DFT results

4H-carborundum, Rh_i, 4H polytype, charge 0, spin 1/2, about C1 symmetry, nucleus: C with 3 Si at 1.77 to 1.97 Å and 1 Rh at 1.96 Å, with the most spin
functional: HSE06
isotropic ¹³C hyperfine coupling constant: 55.8 MHz
dipolar ¹³C hyperfine coupling constant T (A∥ = a_iso + 2T): 39.2 MHz
∫(ρ↑ − ρ↓) dV over the atom's Voronoi cell: 0.416 electrons
Ns↑ − Ns↓ in the atom's PAW sphere: 0.015 electrons
site-projected net spin of p character (PAW sphere): 0.218 electrons